With rev-vdW-DF2, we obtain for substitutional Cl on the S sublattice next to an adjacent V_S in the same S sublayer of unsupported monolayer 2H-MoS₂ (remark: a lower bound, as the guest's own compounds aren't counted; not checked against measurements) an energy of formation when neutral, molybdenum-rich, taking chlorine from Cl₂ gas of 0.78 eV and an energy of formation when neutral, sulfur-rich, taking chlorine from Cl₂ gas of 3.45 eV.
Calculations on Ta substituting for W in an isolated 2H-WSe₂ monolayer biaxially stretched by 2% with HSE (remark: not checked against measurements) yield a neutral formation energy from bcc Ta and bcc W of -0.87 eV.